First-principles data

1. α-PbO2-type TiO2 with 2 Gd for Ti and 1 O vacancy in 8 formula units, lowest arrangement found, stress-free: HSE06 on r2SCAN+rVV10 geometries (remark: the same calculation in r2SCAN+rVV10 missed its lab check; the α-PbO2-type cell is probably only metastable; the α-PbO2-type cell is partly reconstructed; these methods wrongly put other TiO2 phases below rutile; the α-PbO2-type cell's phonons weren't tested) relative energy (rutile = 0) -92.1 meV per formula unit
2. gas-phase reaction ScCl2(NEt2) → ScCl2 + NEt2: PBE0-D3(BJ) (remark: not checked against measurements) ΔH_diss(298 K) of the bond 362.8 kJ mol⁻¹, reaction entropy change at 298 K, 1 bar 182 J/(mol K)
3. Σ43 (335)[1-10] symmetric tilt grain boundary in fcc Ir: r²SCAN (remark: not checked against measurements; may depend on the cell's size) work of separation per unit area 4.39 J/m^2
4. dissociation of adsorbed Mo(C₂H₅)Cl₃ into adsorbed Mo(C₂H₄)Cl₃ and H on Mo(110): harmonic transition-state theory on r2SCAN+rVV10//rev-vdW-DF2 (remark: the same calculation in rev-vdW-DF2 missed its lab check on barriers; a bond is so stretched that an adsorbate may be little more than its pieces) 200 °C forward rate constant, log10(k/s⁻¹) 8.8, 300 °C forward rate constant, log10(k/s⁻¹) 9.5, 400 °C forward rate constant, log10(k/s⁻¹) 10.1
5. wurtzite AlN:Be (12.5% of cation sites) with compensating N vacancies (4.17% of N sites), stress-free, one quasi-random Al42Be6N46 cell, single domain: r2SCAN+rVV10 (remark: this method missed its lab check) piezoelectric charge constant d33 5.5 pm/V, piezoelectric charge constant d31 -2.3 pm/V, piezoelectric charge constant d15 -2.5 pm/V, effective thin-film piezoelectric constant d33,f, clamped in plane, along c 4.17 pm/V
6. OH-terminated amorphous SiO₂ (4.1 OH nm⁻²), reaction WF6 → WF5* + F* (opening one of the surface's Si-O bonds), 1.45 nm² cell: ωB97M-V//r2SCAN+rVV10 (remark: not checked against measurements; one patch of a glass that a learned potential made; the slab has a lower form) E(adsorbed products) − E(separated reactants) -1.01 eV
7. an O vacancy in amorphous In-Ga-Zn oxide (In:Ga:Zn = 5:1:3), 168-atom sample no. 3, Fermi level at the conduction band minimum, against ½O2: DD-PBE0 (remark: a learned potential made the glass; not checked against measurements) minimum formation energy among the sites for charge +2 2.04 eV, minimum formation energy among the sites for charge 0 2.68 eV
8. C11b-MoSi₂ (103)[010] STGB with interstitial F, most stable site, one solute atom per 0.99 nm²: r²SCAN d_min(F-Si) at the F solute 1.63 Å, d_min(F-Mo) at the F solute 2.05 Å, Bader charge on the F solute atom -0.98 e, V_Vor(F solute) 11.0 Å3
9. zinc-blende Si₀.₅Ge₀.₅, Vac_Ge, an ordered alloy, net spin 1 μB at charge -1 and 2 μB at charge -2: r²SCAN (remark: the same atoms are lower as another defect; the spin is unsure; such values missed their lab check) relaxation energy in charge state -1, from the equilibrium geometry of charge state -2 0.08 eV, electron–phonon coupling strength (Huang–Rhys factor) in charge state -1, from the geometry of charge state -2 7.1, effective vibrational energy ħΩ of the charge -1 state along the -1/-2 configuration coordinate 12 meV, relaxation energy in charge state -2, from the equilibrium geometry of charge state -1 0.14 eV, electron–phonon coupling strength (Huang–Rhys factor) in charge state -2, from the geometry of charge state -1 13, effective vibrational energy ħΩ of the charge -2 state along the -1/-2 configuration coordinate 11 meV
10. amorphous InGaZnO4, In atom (bonded to 5 O at 2.07 to 2.25 Å), defect-free, quenched sample 8: r2SCAN with semicore states (remark: such values missed their lab check, which had only other elements; a learned potential made the glass) ¹¹⁵In NMR quadrupolar coupling parameter C_Q -230 MHz
11. clean Si(001)-2x1, one subsurface C just under the site, reaction GeH4(g) → GeH3* + H* (dissociative adsorption) at the two atoms of one dimer (bare Si and bare Si), 2.36 nm² cell: transition-state theory on r2SCAN+rVV10 (remark: this method missed its lab check on barriers; a barrierless path may exist) log10 of the gas-surface reaction rate in s⁻¹ per free site at a reactant gas pressure of 1 Torr and 400 °C 3.7, log10 of the gas-surface reaction rate in s⁻¹ per free site at a reactant gas pressure of 1 Torr and 600 °C 3.6, log10 of the gas-surface reaction rate in s⁻¹ per free site at a reactant gas pressure of 1 Torr and 800 °C 3.6, log10 of the gas-surface reaction rate in s⁻¹ per free site at a reactant gas pressure of 1 Torr and 1000 °C 3.6, log10 of the surface reaction rate constant in s⁻¹, starting from the adsorbed state, at 400 °C 10.2, log10 of the surface reaction rate constant in s⁻¹, starting from the adsorbed state, at 600 °C 10.6
12. wet chemical oxidation of the Si-Si bond of Si(OH)F₂-SiH₃ (Si cluster model) with aqueous H₂O₂, 3 further explicit waters, etchant at 1 mol/L, multistep oxidation: LC-ωPBE-D3(BJ)/SMD//B3LYP-D4 (remark: this method missed its lab check; the change with temperature is unreliable) log10 of the Eyring rate constant per bond (s⁻¹) at 80 °C and 1 M etchant -2.7
13. Si dangling bond (three O back bonds) near the SiO₂/Si(001) interface (model 3), 3.6 Å into the amorphous SiO2 from interface 2, total charge 0, reaction: Si-H + H′2 → Si-H′ + HH′: r²SCAN (remark: one path at one site in one model; the same calculation in HSE06 missed its lab check) reactant-state energy measured from the neutral passivated site and a gas-phase H₂ molecule at infinite separation 0.28 eV, relative energy of the transition structure (zero: neutral passivated defect alone + gaseous H₂) 2.62 eV, EFS relative to isolated neutral passivated site + H₂(g) -0.01 eV
14. the gas-phase reaction BMe2(SiH3) → BMe2 + SiH3: ωB97M(2)//PBE0-D3(BJ) (remark: not checked against measurements) ΔH_diss(298 K) of the bond 353.6 kJ mol⁻¹
15. Al vacancy on Al/Cu-terminated θ-CuAl2(101), top atoms shifted to the lowest form found in the cut's own cell: RPBE (remark: not checked against measurements; its lowest form is Al vacancy plus Al on Cu's site plus Cu on Al's site; this form of the face wouldn't be stable in equilibrium) ΔEf^eff vs. stoichiometric bulk at 300 °C 0.01 eV
16. beta-silicon nitride, B_Si-Vac_N complex, charge -1, spin 1/2, on the N site with 3 Si at a mean 1.73 Å, about Cs symmetry, nucleus: N with 3 Si at 1.71 to 1.80 Å, 1.8 Å from the atom with the most spin, mean of 2 alike: r2SCAN on HSE06 geometries (remark: this charge is never the stable one) e²Qq/h (¹⁴N) -2.18 MHz, net unpaired spin inside the atomic Voronoi polyhedron 0.034 electrons